First-principles data

DFT-r2SCAN gives MgSe5Sn4 [R-3m] an E_f of -0.59 eV/atom.

DFT (LDA) predicts that BaCuP [I4_1md] (remark: doubtful: it includes the strain energy of another functional's geometry) has an E_f of -0.74 eV/atom.

PET-OMat-S (machine-learned potential) predicts that Ag2CV2 [R-3m] has an E_f of -0.21 eV/atom.

optB86b-vdW predicts that Au3Sn [Pmmn] (remark: doubtful: it includes the strain energy of another functional's geometry) has an E_f of -0.09 eV/atom.